Relaxed structures from a DFT study of AlCpCl adsorbed on Al/Ru-terminated RuAl(110)

They can include metastable forms and reference structures, such as a clean host or a free molecule. Learned potentials proposed many of the starting structures, and made any amorphous part.

A slab (Al33C5ClH5Ru32), relaxed in rev-vdW-DF2 with the first 32 atoms held:
76
Lattice="10.3674 0 0 -3.4558 9.7744 0 0 0 22.5" pbc="T T F"
Ru 0.864 1.222 6
Al 3.456 1.222 6
Ru 6.048 1.222 6
Al 8.639 1.222 6
Al 0 3.665 6
Ru 2.592 3.665 6
Al 5.184 3.665 6
Ru 7.776 3.665 6
Ru -0.864 6.109 6
Al 1.728 6.109 6
Ru 4.32 6.109 6
Al 6.912 6.109 6
Al -1.728 8.553 6
Ru 0.864 8.553 6
Al 3.456 8.553 6
Ru 6.048 8.553 6
Al 0 0 8.116
Ru 2.592 0 8.116
Al 5.184 0 8.116
Ru 7.776 0 8.116
Ru -0.864 2.444 8.116
Al 1.728 2.444 8.116
Ru 4.32 2.444 8.116
Al 6.912 2.444 8.116
Al -1.728 4.887 8.116
Ru 0.864 4.887 8.116
Al 3.456 4.887 8.116
Ru 6.048 4.887 8.116
Ru -2.592 7.331 8.116
Al 0 7.331 8.116
Ru 2.592 7.331 8.116
Al 5.184 7.331 8.116
Ru 0.851 1.238 10.212
Al 3.445 1.229 10.228
Ru 6.038 1.215 10.238
Al 8.627 1.202 10.22
Al -0.008 3.671 10.192
Ru 2.572 3.672 10.212
Al 5.194 3.679 10.163
Ru 7.783 3.658 10.218
Ru -0.855 6.104 10.218
Al 1.742 6.127 10.219
Ru 4.318 6.107 10.209
Al 6.919 6.104 10.216
Al -1.738 8.539 10.164
Ru 0.867 8.564 10.238
Ru 6.048 8.555 10.209
Al 3.464 8.547 10.287
Al 10.323 0.019 12.345
Al 1.749 2.429 12.343
Ru -0.847 2.473 12.283
Ru 4.343 2.535 12.288
Ru 6.032 4.815 12.291
Ru 0.842 4.862 12.282
Al 3.423 4.922 12.344
Al 5.242 7.29 12.293
Ru -2.529 7.369 12.291
Ru -0.942 9.724 12.289
Al 6.943 2.384 12.365
Al 8.612 4.906 12.364
Al 0.065 7.322 12.364
Ru 2.626 7.326 12.447
Ru 4.335 9.742 12.449
Al 1.733 9.771 12.353
Al 3.697 1.054 14.211
C 6.854 0.277 14.516
C 3.385 7.687 14.513
C 2.016 8.103 14.515
C 4.243 8.896 14.513
C 1.957 9.609 14.707
H 7.176 1.219 14.963
H 3.727 6.752 14.96
H 1.233 7.487 14.96
H 5.238 8.881 14.959
H 5.114 0.046 15.757
Cl 2.86 1.667 16.085

A slab (Al33C5ClH5Ru32), relaxed in rev-vdW-DF2 with the first 32 atoms held:
76
Lattice="10.3674 0 0 -3.4558 9.7744 0 0 0 22.5" pbc="T T F"
Ru 0.864 1.222 6
Al 3.456 1.222 6
Ru 6.048 1.222 6
Al 8.639 1.222 6
Al 0 3.665 6
Ru 2.592 3.665 6
Al 5.184 3.665 6
Ru 7.776 3.665 6
Ru -0.864 6.109 6
Al 1.728 6.109 6
Ru 4.32 6.109 6
Al 6.912 6.109 6
Al -1.728 8.553 6
Ru 0.864 8.553 6
Al 3.456 8.553 6
Ru 6.048 8.553 6
Al 0 0 8.116
Ru 2.592 0 8.116
Al 5.184 0 8.116
Ru 7.776 0 8.116
Ru -0.864 2.444 8.116
Al 1.728 2.444 8.116
Ru 4.32 2.444 8.116
Al 6.912 2.444 8.116
Al -1.728 4.887 8.116
Ru 0.864 4.887 8.116
Al 3.456 4.887 8.116
Ru 6.048 4.887 8.116
Ru -2.592 7.331 8.116
Al 0 7.331 8.116
Ru 2.592 7.331 8.116
Al 5.184 7.331 8.116
Ru 0.851 1.234 10.209
Al 3.46 1.232 10.163
Ru 6.051 1.207 10.225
Al 8.635 1.221 10.185
Al 5.182 3.649 10.211
Al 0.01 3.689 10.223
Ru 2.584 3.662 10.217
Ru 7.774 3.661 10.218
Ru -0.877 6.116 10.203
Ru 4.327 6.096 10.205
Al 6.918 6.115 10.222
Al 3.458 8.528 10.22
Ru 0.873 8.563 10.208
Ru 6.055 8.559 10.214
Al 1.736 6.103 10.288
Al -1.736 8.554 10.268
Al 0.029 7.316 12.206
Al 0.044 0.007 12.328
Ru 7.801 0.03 12.276
Ru 2.634 0.098 12.339
Ru 4.276 2.369 12.29
Ru 9.46 2.426 12.277
Al -1.697 4.886 12.338
Al 3.468 4.85 12.288
Ru 6.051 4.868 12.283
Al 5.16 7.343 12.302
Al 6.864 2.439 12.357
Al 1.664 2.486 12.358
Ru 7.729 7.288 12.414
Al 1.749 9.702 12.4
Ru 0.856 4.92 12.481
Ru 2.624 7.315 12.46
Al -1.075 8.454 14.277
C 1.711 5.232 14.523
C 2.645 6.386 14.507
C 0.377 5.739 14.611
C 1.881 7.593 14.606
H 2.012 4.268 14.936
H 3.663 6.288 14.892
C 0.44 7.234 14.93
H -0.433 5.146 15.037
Cl 7.469 7.376 14.993
H 2.313 8.493 15.045
H 0.317 7.311 16.036

A slab (Al33C5ClH5Ru32), relaxed in rev-vdW-DF2 with the first 32 atoms held:
76
Lattice="10.3674 0 0 -3.4558 9.7744 0 0 0 22.5" pbc="T T F"
Ru 0.864 1.222 6
Al 3.456 1.222 6
Ru 6.048 1.222 6
Al 8.639 1.222 6
Al 0 3.665 6
Ru 2.592 3.665 6
Al 5.184 3.665 6
Ru 7.776 3.665 6
Ru -0.864 6.109 6
Al 1.728 6.109 6
Ru 4.32 6.109 6
Al 6.912 6.109 6
Al -1.728 8.553 6
Ru 0.864 8.553 6
Al 3.456 8.553 6
Ru 6.048 8.553 6
Al 0 0 8.116
Ru 2.592 0 8.116
Al 5.184 0 8.116
Ru 7.776 0 8.116
Ru -0.864 2.444 8.116
Al 1.728 2.444 8.116
Ru 4.32 2.444 8.116
Al 6.912 2.444 8.116
Al -1.728 4.887 8.116
Ru 0.864 4.887 8.116
Al 3.456 4.887 8.116
Ru 6.048 4.887 8.116
Ru -2.592 7.331 8.116
Al 0 7.331 8.116
Ru 2.592 7.331 8.116
Al 5.184 7.331 8.116
Ru 0.859 1.241 10.199
Al 3.45 1.207 10.229
Ru 6.055 1.214 10.236
Al 0.001 3.688 10.208
Ru 2.606 3.671 10.193
Al 5.193 3.66 10.218
Ru 7.79 3.653 10.227
Ru -0.875 6.125 10.204
Al 1.711 6.096 10.15
Ru 4.315 6.102 10.204
Al 6.91 6.095 10.202
Ru 6.034 8.542 10.208
Al -1.717 8.567 10.228
Ru 0.865 8.556 10.23
Al 8.634 1.223 10.273
Al 3.467 8.574 10.26
Al -3.414 9.735 12.186
Al 5.205 -0.001 12.331
Ru 4.303 2.437 12.302
Al 6.887 2.445 12.333
Al 1.713 2.487 12.265
Al -1.684 4.885 12.325
Ru 6.069 4.892 12.299
Ru 0.91 4.96 12.264
Ru 2.54 7.253 12.288
Al 5.15 7.315 12.288
Ru 7.772 7.276 12.285
Ru 2.573 0.009 12.385
Ru -0.856 2.481 12.416
Al 3.497 4.856 12.354
Al -0.037 7.364 12.36
Ru 7.874 0.035 12.61
C 0.946 0.513 14.226
C 0.449 1.924 14.238
Al 3.255 8.375 14.254
H 1.992 0.215 14.483
C 9.389 1.874 14.483
C 6.743 9.455 14.526
C 8.974 0.463 14.628
H 1.074 2.707 14.682
H 6.821 8.386 14.747
H 8.859 2.661 15.024
H 8.28 0.224 15.44
Cl 3.158 8.195 16.372

A slab (Al33C5ClH5Ru32), relaxed in rev-vdW-DF2 with the first 32 atoms held:
76
Lattice="10.3674 0 0 -3.4558 9.7744 0 0 0 22.5" pbc="T T F"
Ru 0.864 1.222 6
Al 3.456 1.222 6
Ru 6.048 1.222 6
Al 8.639 1.222 6
Al 0 3.665 6
Ru 2.592 3.665 6
Al 5.184 3.665 6
Ru 7.776 3.665 6
Ru -0.864 6.109 6
Al 1.728 6.109 6
Ru 4.32 6.109 6
Al 6.912 6.109 6
Al -1.728 8.553 6
Ru 0.864 8.553 6
Al 3.456 8.553 6
Ru 6.048 8.553 6
Al 0 0 8.116
Ru 2.592 0 8.116
Al 5.184 0 8.116
Ru 7.776 0 8.116
Ru -0.864 2.444 8.116
Al 1.728 2.444 8.116
Ru 4.32 2.444 8.116
Al 6.912 2.444 8.116
Al -1.728 4.887 8.116
Ru 0.864 4.887 8.116
Al 3.456 4.887 8.116
Ru 6.048 4.887 8.116
Ru -2.592 7.331 8.116
Al 0 7.331 8.116
Ru 2.592 7.331 8.116
Al 5.184 7.331 8.116
Ru 0.854 1.227 10.218
Al 3.449 1.226 10.217
Ru 6.05 1.223 10.209
Al 8.625 1.202 10.22
Al 0.008 3.66 10.191
Ru 2.584 3.672 10.218
Al 5.174 3.651 10.163
Ru 7.796 3.658 10.213
Ru -0.852 6.092 10.212
Al 1.74 6.127 10.22
Ru 4.329 6.115 10.237
Al 6.922 6.101 10.228
Ru 0.864 8.55 10.209
Ru 6.045 8.541 10.237
Al -1.718 8.567 10.164
Al 3.448 8.558 10.287
Al 5.125 0.041 12.294
Al 6.946 2.406 12.345
Ru -0.841 2.468 12.282
Ru 4.337 2.516 12.291
Ru 6.026 4.793 12.288
Ru 0.847 4.856 12.283
Al 8.618 4.901 12.343
Al 0.045 7.31 12.345
Ru -2.512 7.381 12.288
Ru -0.927 9.734 12.292
Al 10.301 0.008 12.365
Al 1.757 2.423 12.364
Al 3.425 4.946 12.364
Al 5.181 7.332 12.352
Ru 2.578 7.361 12.448
Ru 7.741 0 12.451
Al 6.677 6.272 14.208
C 3.518 7.038 14.515
C 2.67 8.19 14.515
C 4.894 8.991 14.517
C 3.524 9.402 14.516
C 4.957 7.484 14.706
H 6.634 0.561 14.964
H 3.199 6.093 14.958
H 1.674 8.2 14.963
H 5.675 9.608 14.964
H 5.257 7.272 15.755
Cl 7.529 5.673 16.081

A slab (Al33C5ClH5Ru32), relaxed in rev-vdW-DF2 with the first 32 atoms held:
76
Lattice="10.3674 0 0 -3.4558 9.7744 0 0 0 22.5" pbc="T T F"
Ru 0.864 1.222 6
Al 3.456 1.222 6
Ru 6.048 1.222 6
Al 8.639 1.222 6
Al 0 3.665 6
Ru 2.592 3.665 6
Al 5.184 3.665 6
Ru 7.776 3.665 6
Ru -0.864 6.109 6
Al 1.728 6.109 6
Ru 4.32 6.109 6
Al 6.912 6.109 6
Al -1.728 8.553 6
Ru 0.864 8.553 6
Al 3.456 8.553 6
Ru 6.048 8.553 6
Al 0 0 8.116
Ru 2.592 0 8.116
Al 5.184 0 8.116
Ru 7.776 0 8.116
Ru -0.864 2.444 8.116
Al 1.728 2.444 8.116
Ru 4.32 2.444 8.116
Al 6.912 2.444 8.116
Al -1.728 4.887 8.116
Ru 0.864 4.887 8.116
Al 3.456 4.887 8.116
Ru 6.048 4.887 8.116
Ru -2.592 7.331 8.116
Al 0 7.331 8.116
Ru 2.592 7.331 8.116
Al 5.184 7.331 8.116
Ru 0.871 1.225 10.217
Al 3.446 1.198 10.223
Ru 6.05 1.227 10.218
Al 8.641 1.239 10.211
Al -0.005 3.655 10.163
Ru 2.604 3.654 10.209
Al 5.188 3.666 10.185
Ru 7.771 3.681 10.225
Ru -0.873 6.099 10.208
Ru 4.312 6.103 10.215
Al 6.909 6.134 10.22
Ru 0.876 8.547 10.204
Al 3.449 8.546 10.223
Ru 6.04 8.566 10.206
Al 1.736 6.108 10.268
Al -1.737 8.558 10.288
Al -0.03 7.346 12.206
Al -0.01 0.036 12.289
Al 5.155 0.001 12.34
Ru 7.773 0.022 12.282
Ru -0.822 2.517 12.291
Ru 4.362 2.461 12.277
Ru 0.821 4.789 12.338
Al 3.412 4.879 12.328
Ru 6.022 4.86 12.276
Al 5.205 7.322 12.302
Al 1.79 2.401 12.359
Al 6.957 2.451 12.358
Al -1.748 4.958 12.4
Ru 2.637 7.372 12.414
Ru 7.741 7.344 12.46
Ru -0.855 9.742 12.481
Al 1.07 6.208 14.277
C -2.652 8.275 14.505
C -1.718 9.43 14.521
C -1.885 7.069 14.606
C -0.384 8.925 14.61
H 1.435 0.62 14.935
C -0.445 7.43 14.93
H 6.699 8.373 14.891
H 8.05 6.17 15.048
Cl 2.897 7.275 14.996
H 0.424 9.52 15.038
H -0.323 7.353 16.035
